DFT results

When CsNb2Cl7 [Fdd2, no. 43] is calculated with r2SCAN+rVV10, the ρ is 3.61 g cm⁻³, the formation energy ΔE_cp relative to the most competing phases is 83 meV/atom and the E_coh is 4.10 eV per atom.

We ran DFT (r2SCAN) on Re2BeSi3 [I4/mmm] and found that its ρ is 10.49 g cm⁻³, its E_coh is 5.88 eV per atom and its N(E_F) is 0.067 per eV per atom.

When YMgAgP2 [P3m1] is calculated with r2SCAN+rVV10, the ρ is 4.67 g cm⁻³, the formation energy ΔE_cp relative to the most competing phases is 30 meV/atom and the E_coh is 4.29 eV per atom.

In the lab, Eu(OH)2(H2O) (phase not stated) shows a density of 4.67 g/cm³. When Eu(OH)2·H2O [Pmc21] is calculated with DFT-PBE, the ρ is 4.39 g cm⁻³, the formation energy ΔE_cp relative to the most competing phases is 8 meV/atom, the E_coh is 4.04 eV per atom and the N(E_F) is 0.21 per eV per atom.

When NaLi2As [P63/mmc] is calculated with DFT-PBE, the ρ is 2.36 g cm⁻³, the formation energy ΔE_cp relative to the most competing phases is 87 meV/atom and the E_coh is 2.35 eV per atom.

When Mg2H3(BH4) [C2] is calculated with DFT (r2SCAN), the ρ is 0.88 g cm⁻³, the formation energy ΔE_cp relative to the most competing phases is 51 meV/atom and the E_coh is 2.80 eV per atom.

We ran DFT (r2SCAN) on CuBF5 [P21, no. 4] and found that its ρ is 2.89 g cm⁻³ and its E_coh is 4.54 eV per atom.

We ran r2SCAN+rVV10 on Li2RhCdIn [R-3m, no. 166] and found that its ρ is 6.92 g cm⁻³, its formation energy ΔE_cp relative to the most competing phases is 36 meV/atom, its E_coh is 2.93 eV per atom and its N(E_F) is 0.29 per eV per atom.

When SrCrHO2 [C2221] is calculated with DFT-PBE, the ρ is 4.86 g cm⁻³, the formation energy ΔE_cp relative to the most competing phases is 16 meV/atom and the E_coh is 4.66 eV per atom.

When SrCoF4 [I41/a, no. 88] is calculated with r2SCAN+U, the ρ is 4.30 g cm⁻³ and the formation energy ΔE_cp relative to the most competing phases is 37 meV/atom.

When KFe(CO3)2 [Pa-3, no. 205] is calculated with DFT (r2SCAN), the ρ is 3.26 g cm⁻³, the formation energy ΔE_cp relative to the most competing phases is 64 meV/atom and the E_coh is 5.38 eV per atom.

When Pd6BePb [P4/mmm, no. 123] is calculated with DFT (r2SCAN), the ρ is 11.67 g cm⁻³, the formation energy ΔE_cp relative to the most competing phases is 130 meV/atom, the E_coh is 4.12 eV per atom and the N(E_F) is 0.40 per eV per atom.

We ran DFT (r2SCAN) on ThCr2Si2-type NpCo2Si2 and found that its ρ is 9.27 g cm⁻³, its formation energy ΔE_cp relative to the most competing phases is -66 meV/atom, its E_coh is 5.23 eV per atom and its N(E_F) is 0.51 per eV per atom.

When Li3Eu3Pb2Bi [P-6m2, no. 187] is calculated with DFT (r2SCAN), the ρ is 7.39 g cm⁻³, the formation energy ΔE_cp relative to the most competing phases is 18 meV/atom, the E_coh is 2.84 eV per atom and the N(E_F) is 0.32 per eV per atom.

When CsCu(OH)3 [Cmcm] is calculated with DFT (r2SCAN), the ρ is 3.81 g cm⁻³, the formation energy ΔE_cp relative to the most competing phases is 61 meV/atom and the E_coh is 3.61 eV per atom.

We ran r2SCAN+rVV10 on MnThI6 [R3, no. 146] and found that its ρ is 5.31 g cm⁻³, its formation energy ΔE_cp relative to the most competing phases is 16 meV/atom and its E_coh is 3.48 eV per atom.

When BaNb7O9 [P4/mmm, no. 123] is calculated with DFT-PBE, the ρ is 6.95 g cm⁻³, the formation energy ΔE_cp relative to the most competing phases is -1 meV/atom, the E_coh is 6.93 eV per atom and the N(E_F) is 0.27 per eV per atom.

When Cs2NaH [R-3m, no. 166] is calculated with r2SCAN+rVV10, the ρ is 2.50 g cm⁻³.

We ran r2SCAN+rVV10 on Cs2NiI6 [P63mc, no. 186] and found that its ρ is 5.17 g cm⁻³, its formation energy ΔE_cp relative to the most competing phases is 73 meV/atom and its E_coh is 2.55 eV per atom.

We ran r2SCAN+rVV10 on Cs2LiScCl6 [Fm-3m] and found that its ρ is 3.35 g cm⁻³, its formation energy ΔE_cp relative to the most competing phases is -21 meV/atom and its E_coh is 3.99 eV per atom.

When Hg2CoPd3Se6 [P-3m1, no. 164] is calculated with DFT (r2SCAN), the ρ is 8.47 g cm⁻³, the formation energy ΔE_cp relative to the most competing phases is 20 meV/atom, the E_coh is 3.09 eV per atom and the N(E_F) is 0.36 per eV per atom.

When La3Se4 [I-43d] (no spin) is calculated with DFT (r2SCAN), the ρ is 6.45 g cm⁻³, the E_coh is 5.43 eV per atom and the N(E_F) is 0.97 per eV per atom.

We ran DFT (r2SCAN) on Hf2Ni2Sn [Immm, no. 71] and found that its ρ is 11.66 g cm⁻³, its formation energy ΔE_cp relative to the most competing phases is 173 meV/atom, its E_coh is 5.49 eV per atom and its N(E_F) is 0.83 per eV per atom.

We ran DFT (r2SCAN) on BaNiSb2 [Pmma, no. 51] and found that its ρ is 5.81 g cm⁻³, its formation energy ΔE_cp relative to the most competing phases is 169 meV/atom, its E_coh is 3.52 eV per atom and its N(E_F) is 0.04 per eV per atom.

We ran r2SCAN+rVV10 on KBiPt2O6 [Cm, no. 8] and found that its ρ is 7.18 g cm⁻³ and its E_coh is 4.22 eV per atom.

We ran DFT (r2SCAN) on Cs2HgMnCl6 [Fm-3m, no. 225] and found that its ρ is 4.31 g cm⁻³, its formation energy ΔE_cp relative to the most competing phases is 12 meV/atom and its E_coh is 2.97 eV per atom.

We ran DFT-PBE on Hf2FeCoAs2 [P-4m2, no. 115] and found that its ρ is 10.37 g cm⁻³, its formation energy ΔE_cp relative to the most competing phases is 123 meV/atom, its E_coh is 5.40 eV per atom and its N(E_F) is 0.85 per eV per atom.

Experimentally, AgSbS2 (miargyrite, C2/c) has a density of 5.25 g/cm³ (specific gravity of mineral). We ran r2SCAN+rVV10 on silver antimony sulfide (AgSbS2) [P2/c, no. 13] and found that its ρ is 4.99 g cm⁻³, its formation energy ΔE_cp relative to the most competing phases is 90 meV/atom and its E_coh is 3.20 eV per atom.

When NiMnO(SO4) [C2/m, no. 12] is calculated with DFT (r2SCAN), the ρ is 3.65 g cm⁻³ and the E_coh is 4.63 eV per atom.

When As2O [Pmmn] is calculated with r2SCAN+rVV10, the ρ is 4.39 g cm⁻³, the formation energy ΔE_cp relative to the most competing phases is 301 meV/atom, the E_coh is 3.41 eV per atom and the N(E_F) is 0.07 per eV per atom.

As measured, Al(OH)3 (bayerite (β), monoclinic, P21/c) has a density of 2.53 g/cm³. We ran r2SCAN+D4 on Al(OH)3 [Cc] and found that its ρ is 2.77 g cm⁻³.

When KScBr4 [P2/c, no. 13] is calculated with DFT (r2SCAN), the ρ is 3.20 g cm⁻³, the formation energy ΔE_cp relative to the most competing phases is 35 meV/atom and the E_coh is 3.66 eV per atom.